Li₃Y₃MnS₈ (lithium yttrium manganese sulfide) [R-3m]
functional: r2SCAN shifted to the HSE06 gap
calculated onset energy in excess of the band gap Eg: 0.41 eV
absorption threshold for vertical transitions at α = 10 μm⁻¹: 1.94 eV
linear absorption coefficient (direct transitions, 589 nm): 11 per μm
ideal PCE at 0.5 μm absorber thickness (direct transitions only): 22.1 %

ScNi₂Rh intermetallic [P4/mmm]
functional: r2SCAN
average Bader volume of Sc: 9.2 Å^3
average Bader volume of Ni: 13.2 Å^3
average Bader volume of Rh: 17.6 Å^3